Simulation summary

With PBEsol ΔSCF on HSE06 geometries, we obtain for an added S atom (bonded to 1 Si at 2.06 Å and 1 Ge at 2.31 Å with an angle of 96°; 0.1 Å into the Si0.75Ge0.25 from the Si0.75Ge0.25/SiO2 interface at the channel's upper face) at a Si dangling bond (backed by one Ge, one O and one Si) with added S (charge +1; at the Si0.75Ge0.25/SiO2 interface at the channel's upper face) in a stack of HfO$_{2}$/SiO$_{2}$ on (001) Si$_{0.75}$Ge$_{0.25}$ coherently strained to silicon (remark: atoms' shifts narrowly missed their lab check; one small model of the interface; the alloy is an ordered stand-in; the defect has rebonded away from its first site) a sulfur 2p3/2 core-electron binding energy (ref. Si$_{0.75}$Ge$_{0.25}$ VBM, single-line experimental calibration) of 162.14 eV.

With r²SCAN, we obtain for Mo at the Ru(0001)/N-terminated wurtzite AlN(000$\bar{1}$) coincidence interface (most stable site, one solute atom per 0.76 nm², matched at 4:3 surface cells, rotated by 30°, AlN strained by 0.5% and 0.5%) (remark: an idealized interface, with no sites tried inside the AlN) a minimum Mo-N distance from the solute of 2.34 angstrom, a minimum Mo-Ru distance from the solute of 2.59 angstrom, a minimum Mo-Al distance from the solute of 2.88 angstrom, a Bader charge on the Mo solute atom of 1.09 e, an atomic magnetic moment of the Mo solute, Hirshfeld partitioning of 0.00 μB and a Voronoi cell volume of the Mo solute of 13.2 Å^3.

Calculations on anatase TiO$_{2}$ (I41/amd) containing 1.8×10²¹ cm⁻³ substitutional Ge on Ti sites (6.25% site fraction) (periodic array of neutral dopants, at the undoped r2SCAN lattice, no spin-orbit coupling) with LAK on r²SCAN geometries (remark: not checked against measurements) yield a number of delocalized host-band carriers per dopant atom of 0.00.

With HSE06, we obtain for Ge on Ga's site with added H near the interface of Al2O3 on GaN(0001) (3.5 Å into the GaN from interface 1, the Ga face, (0001), of GaN against Al2O3) (remark: one site in one model; a metastable level; this method missed its lab check) a thermodynamic charge-state transition energy (+1/0) from the valence band top of GaN of 1.57 eV.

Calculations on a near-interface C vacancy, SiO$_{2}$ on the polar faces of 4H SiC, model no. 3 (3.2 Å into the 4H-SiC from interface 2, the C face, (000-1), of 4H-SiC against SiO2, at a site bonded to 4 Si) with r²SCAN (remark: one site in one model; a nearby site is lower; a lower state of another sort isn't counted; includes a wider rearrangement of the stack; the carrier is trapped on other atoms nearby; involves a charge that breaks a bond of the interface's own; the same calculation in HSE06 missed its lab check) yield an effective U for charge state 0 of 1.39 eV.

Calculations on cubic In$_{2}$O$_{3}$ (space group Ia-3) in which Te replaces 3.12% of the In atoms (9.5×10²⁰ cm⁻³) (periodic array of neutral dopants, site beside 6 O, at the undoped r2SCAN lattice, site symmetry 3, no spin-orbit coupling) with HSE06 on r²SCAN geometries (remark: this method missed its lab check; another form is close in energy, and other methods may prefer it) yield a Burstein–Moss shift ΔE$_{BM}$ (undoped host, rigid bands, same electron concentration) of 1.213 eV, an optical effective mass of the undoped host in the rigid-band approximation at the same electron concentration of 0.375 m₀ and an unscreened plasma energy E$_{p}$ for an equal density of conduction electrons in the frozen band structure of the undoped crystal of 1.87 eV.

Calculations on the reaction S(g) → S(surface) on germanium (100) surface, initially bare with p(2×2) buckled dimers, with 6.3 × 10¹⁴ S atoms/cm² adsorbed (1.28 nm² cell) with rev-vdW-DF2//r²SCAN+rVV10 (remark: r2SCAN+rVV10 missed its lab check on metals; a rebuilt layer, which a real surface needn't reach) yield a ΔE$_{r}$ averaged over coverage from 0 to this value of -4.17 eV.

Calculations on zinc blende Al0.75Sc0.25N with Zn on 2.08% of the cation sites and Hf on 2.08% of the cation sites (stress-free, one quasi-random Al34Sc12HfZnN48 cell) with r²SCAN+rVV10 yield an average effective coordination number of Hf of 4.0, an average length of bonds to Hf of 2.039 angstrom, an average effective coordination number of N of 3.8 and an average length of bonds to N of 1.939 angstrom.

Calculations on a Br atom (in Br2Ti; bonded to Ti; accepting an H bond from O; one of 2 alike) of the adsorbed product of the step O-H* + O-TiBr3* → (O)2TiBr2* + HBr (earlier: TiBr4 binds at O-H and loses Br as HBr) on anatase TiO$_{2}$(001) hydroxylated to 4.7 terminal OH groups/nm² (coverage 0.78 per nm²) with r²SCAN ΔSCF on r²SCAN+rVV10 geometries (remark: its lab check passed, but had no case like this; the real surface's full reconstruction is left out; the product may have lower forms) yield a BE(Br 3d5/2) relative to E$_{vac}$ of the surface prior to adsorption (single-line experimental calibration) of 74.68 eV.

With RPBE, we obtain for one adsorbed Ir atom on a (111)-oriented Pt substrate compressed by 1.5% along both in-plane directions (remark: the same calculation in r2SCAN+rVV10 missed its lab check on metal adatoms) an E$_{b}$ of the adatom relative to the free atom (negative = bound) of -4.079 eV.

With rev-vdW-DF2, we obtain for the band of the bend of CH bonded to two C and Ru (mixed with the C-C stretch of CH bonded to two C and Ru; the 4th highest in wavenumber of 6 such; 2 modes per cell) at the reacting site before the step O-Ru(C5H5)(CO)2* + H2O → O-Ru(OH)(CO)2* + CpH (earlier: RuCpEt(CO)2 binds at O-H and loses Et as C2H6) on Q³ α-cristobalite SiO$_{2}$(101) surface (4.9 SiOH nm⁻²) (1.6 nm² cell) (remark: such values missed their lab check in r2SCAN+rVV10) an ω$_{harm}$ (intensity-weighted mean) of 1000 cm^-1.

Calculations on gaseous Sc(OH)(OiPr)2 (name: hydroxodiisopropoxoscandium) with ωB97M-V//ωB97X-D3(BJ) (remark: not checked against measurements) yield a vertical ionisation energy (VIE) of 9.45 eV, an adiabatic ionisation potential (AIP) of 8.73 eV, an adiabatic EA of 0.20 eV and an anion vertical electron detachment energy (VEDE) of 0.50 eV.

Calculations on the reaction Mo(OH)Cl4* → MoOCl4* + H* on Si-terminated Mo5Si3(110) with harmonic transition-state theory on r²SCAN+rVV10//rev-vdW-DF2 (remark: the same calculation in rev-vdW-DF2 missed its lab check on barriers) yield a 200 °C forward rate constant, log10(k/s⁻¹) of 5.0, a 300 °C forward rate constant, log10(k/s⁻¹) of 6.4, a 400 °C forward rate constant, log10(k/s⁻¹) of 7.4 and a 300 °C reverse rate constant per site at unit coverages, log10(k/s⁻¹) of 4.6.

Calculations on Ru_Ta in a-Ru$_{50}$Ta$_{50}$ (mean over sites) with PBEsol on r²SCAN geometries (remark: not checked against measurements; a learned potential made the glass; only 1 site gave a value; sites were chosen for an easy hop of the host's atom) yield an energy barrier for hopping into an adjacent Ta vacancy of 1.32 eV.

With r²SCAN ΔSCF, we obtain for C on N's site next to C on N's site in Si2N2O (space group Cmc21) (charge +2, atom: C with 1 C at 1.42 Å and 2 Si at 1.75 to 1.86 Å, part of the defect) (remark: such values missed their lab check) an initial-state contribution to the C 1s core-level shift relative to substitutional C on the N site in charge state -1 of 6.10 eV.

With r²SCAN, we obtain for F on N's site next to In on Ga's site in wurtzite GaN (space group P63mc) (charge +2) (remark: such values missed their lab check) an initial-state N 1s core-level binding-energy shift relative to the perfect crystal, averaged over 3 atoms 2.6 Å from the defect center of 0.80 eV, a N 1s binding energy shift relative to defect-free bulk in the initial-state approximation (single atom 3.0 Å from the defect centre) of 1.05 eV, an initial-state N 1s core-level binding-energy shift relative to the perfect crystal, averaged over 4 atoms 3.3 Å from the defect center of 0.98 eV, an initial-state N 1s core-level binding-energy shift relative to the perfect crystal, averaged over 2 atoms 3.8 Å from the defect center of 0.93 eV and an initial-state N 1s core-level binding-energy shift relative to the perfect crystal, averaged over 2 atoms 4.0 Å from the defect center of 0.91 eV.

Calculations on the band of the Hf-O stretch of O bonded to Hf and three La (mixed with the La-O stretch of O bonded to Hf and three La; one mode per cell) at the reacting site before the step O-HfCl3* + H2O → O-HfCl2(OH)* + HCl (earlier: HfCl4 binds at O-H and loses Cl as HCl) on hydroxylated hexagonal La2O3(0001), with 10.0 OH per nm² (1.2 nm² cell) with rev-vdW-DF2 (remark: such values missed their lab check in r2SCAN+rVV10; one of several forms of this termination) yield a wave number (harmonic) of 633 cm^-1.

With LDA, we obtain for wurtzite AlN co-doped with 12.5% Mg and 12.5% Hf on the cation sublattice, with the dopants filling adjacent basal planes one after another (stress-free, Al36Mg6Hf6N48 cell, lowest unconstrained path found for polarization reversal in 48 formula units) (remark: not checked against measurements) a transition-state energy for polarization switching, relative to the initial polar state of 83.0 meV per formula unit.

Calculations on a C atom (in a molecule with no bond to the surface; bonded to 3 H and N; one of 6 alike) of intact adsorbed SiH(NMe2)3 on β-Si$_{3}$N$_{4}$(0001) surface with 6.0 NH$_{2}$ and 6.0 NH groups per nm² (coverage 0.67 per nm²) with PBEsol ΔSCF on r²SCAN+rVV10 geometries (remark: not checked against measurements) yield a C 1s XPS chemical shift vs. gas-phase SiH[N(CH3)2]3 (C bonded to 3 H and N) of -1.06 eV.

Calculations on the reaction SiCH3* + H* → CH4* + Si* on Mo/Si-terminated tetragonal MoSi2(110) with harmonic transition-state theory on RPBE//rev-vdW-DF2 yield a common logarithm of the rate constant of the forward reaction in s⁻¹ per site, at 200 °C and unit coverages of -11.1, a common logarithm of the rate constant of the forward reaction in s⁻¹ per site, at 300 °C and unit coverages of -7.0, a common logarithm of the rate constant of the forward reaction in s⁻¹ per site, at 400 °C and unit coverages of -4.1 and a 300 °C reverse rate constant per site at unit coverages, log10(k/s⁻¹) of -5.9.

Calculations on a $\mathrm{Pb_{Ga}}$ center in monoclinic Ga$_{2}$O$_{3}$ (on the Ga site with 6 O neighbours at a mean 2.00 Å, net spin 1 μB at charge 0 and 0 μB at charge -1) with DD-r²SCAN + one-dimensional multiphonon theory with HSE06 coupling (remark: one charge is never the lowest (negative U); such values missed their lab check badly, and real capture can be far faster) yield a direct multiphonon electron capture cross-section at 300 K, charge state 0 of 7.7e-14 cm².

With r²SCAN+rVV10, we obtain for initially bare tetragonal SrTiO3(001), SrO-ended, after replacing 14.9 O per nm² by S (1.21 nm² cell) (remark: a rebuilt layer, which a real surface needn't reach; the slab may be too thin) a mean Bader charge (added S bonded to 3 Sr and 1 Ti, with at least one of those over 0.6 Å above it) of -1.23 e, a mean S-Sr bond length (added S bonded to 3 Sr and 1 Ti, with at least one of those over 0.6 Å above it) of 2.951 Å and a mean S-Ti bond length (added S bonded to 3 Sr and 1 Ti, with at least one of those over 0.6 Å above it) of 2.341 Å.

Calculations on the $\mathrm{v_{O}}$–$\mathrm{Mg_{Al}}$ complex in theta-Al$_{2}$O$_{3}$ (charge 0, spin 1/2, on the O site with 3 Al at a mean 1.83 Å and the Al site with 6 O at a mean 1.93 Å, about C1 symmetry, nucleus: O with 3 Al at 1.80 to 1.95 Å and 1 Mg at 2.10 Å, 4.24 Å from the atom with the most spin) with r²SCAN on HSE06 geometries (remark: this charge is never the stable one; in a test radical the isotropic part was over 25% off the all-electron value) yield a ¹⁷O isotropic hyperfine coupling constant of -16.5 MHz and an anisotropic part b of the ¹⁷O hyperfine interaction (A∥ = a$_{iso}$ + 2b) of -2.75 MHz.

Calculations on gaseous Hf(CH2SiMe3)Cl3 (name: trichloro(trimethylsilylmethyl)hafnium) with binary-encounter-Bethe (BEB) theory on G0W0 levels//ωB97X-D3(BJ) (remark: not checked against measurements) yield a total electron ionization cross section at 100 eV of 28.9 Å², a total electron ionization cross section at 200 eV of 22.3 Å², a total electron ionization cross section at 500 eV of 12.8 Å² and a total electron ionization cross section at 1000 eV of 7.67 Å².

With rev-vdW-DF2, we obtain for aluminum–ligand bond scission Al(CH3CH(CH2)CH3)Cl2* → AlCl2* + CH3CH(CH2)CH3* on Al/Ru-terminated RuAl(110) (remark: this method puts whole depositions too far uphill) a surface reaction energy ΔE, each adsorbate in its own cell of 0.10 eV.

Calculations on SiHCl$_{3}$/C54-TiSi$_{2}$(111) (Si termination, CH$_{3}$ precoverage 8.8 nm⁻²) (1.36 nm² cell) with r²SCAN+rVV10//rev-vdW-DF2 (remark: the same calculation in rev-vdW-DF2 missed its lab check on clean surfaces; the surface itself rearranges; a pose with a barely broken bond is lower; an adsorbed state may be short-lived; may include a further rebuilding of the surface) yield a ΔΔE_ads vs. clean surface (positive = weaker binding) of -0.02 eV.

With rev-vdW-DF2, we obtain for the reaction NiCp(NO)* + H* → Ni(NO)* + CpH* on Ni(111) (remark: this method missed its lab check; the path's real top is probably higher; only an estimate, as no saddle converged) an activation energy relative to the separately adsorbed reactants of 1.12 eV.

Calculations on the $\mathrm{v_{O}}$–$\mathrm{Sc_{Zr}}$ complex in monoclinic O$_{2}$Zr (space group P2$_{1}$/c) (charge +1, on the O site with 3 Zr at 2.05 to 2.16 Å, atom: Sc with 6 O at 2.06 to 2.25 Å, part of the defect) with r²SCAN yield a ground-state Bader charge of Sc of 2.08 e.

With ωB97M-V/C-PCM//B3LYP-D4, we obtain for the aqueous cleavage of the In-O bond of In(OH)2(H2O)-OGa(OH)2(H2O) (a cluster model of an oxide of In, Ga, Zn or Sn, such as IGZO or ITO) by oxalic acid (3 further explicit waters, etchant at 1 mol/L, a path on which the metal first binds the new group) (remark: this method missed its lab check; includes the metal's uptake of water; the metal may hold too few waters; forms with a further bridge, which can be much lower, were left out) a G$_{rel}$ of the product complex (25 °C, reference: infinitely separated reactants) of -69.1 kJ/mol.

With harmonic transition-state theory on RPBE//rev-vdW-DF2, we obtain for the reaction Mo(PhEt)2* → Mo(PhEt)* + PhEt* on Mo(321) precovered with 0.6 PhEt per nm² (1.67 nm² cell, PhEt: ethylbenzene) (remark: any barrier to entering the layer is left out; may be too fast, as any rise to the separated fragments isn't counted) a log10 of the probability of reaction per impinging gas molecule at 300 °C, provided the layer does not block it of 0.0.

With CCSD(T)//ωB97X-D3(BJ), we obtain for the gas-phase dissociation SnMe3(SMe) → SnMe3 + SMe (remark: not checked against measurements) a bond cleavage energy at 0 K of 3.13 eV.

With HSE06, we obtain for interstitial Mn ($\mathrm{Mn_{i}}$) diffusion in rhombohedral AlLaO$_{3}$ (space group R$\bar{3}$c) (path: the lowest for long-range travel, charge +2) (remark: rough, as the host's stress is far from linear; a rival form or path lies close; the supercell may bias an open shell's anisotropy; not checked against measurements) a ΔP$_{min}$, lowest principal value of the transition-state elastic dipole tensor less the orientational average of the ground-state one (P > 0 for expansion) of -10.8 eV, a middle eigenvalue of ΔP = P$_{saddle}$ − ⟨P$_{ground}$ state⟩, with ⟨ ⟩ the average over orientations (positive for lattice expansion) of -5.6 eV and a max. principal value of the migration dipole tensor, transition state minus orientational average of the ground state (> 0 for expansion) of 24.9 eV.